Simulation summary

formula & symmetry & method & result \\
\hline
orthorhombic sodium monouranate & Cmmm & r²SCAN shifted to the HSE06 gap+SOC & refractive index n along [100] at λ = 589 nm 1.65; refractive index at 589 nm for light polarized along b 1.84; c-axis refractive index at 589 nm 1.93 \\
monoclinic ScMnCl$_{6}$ & C2 & r²SCAN+U+rVV10 shifted to the HSE06 gap & refractive index n for 589 nm light polarised at 42° to the c axis 1.95; refractive index at 589 nm for light polarized along b 2.04; index of refraction at 25° to the a-axis for a wavelength of 589 nm 2.29 \\
monoclinic AgYSrS$_{3}$ & C2/m & r²SCAN shifted to the HSE06 gap & index of refraction at 5° to the a-axis for a wavelength of 589 nm 2.53; principal refractive index at 589 nm (axis nearly normal to the ab plane) 2.58; refractive index at 589 nm for light polarized along b 2.59 \\
KTlF2 & P21/m & r²SCAN shifted to the HSE06 gap & index of refraction at 589 nm approximately perpendicular to the bc-plane 1.80; refractive index n for 589 nm light polarised at 6° to the c axis 1.82; refractive index at 589 nm for light polarized along b 1.85 \\